[DFT-HSE06] monoclinic zirconia [#14], Pt dopant on a Zr site, charge +1, spin 1/2, about C1 symmetry: N↑ − N↓ summed over all O atoms = 0.74 electrons, N↑ − N↓ summed over all Pt atoms = 0.27 electrons, N↑ − N↓ summed over all Zr atoms = -0.01 electrons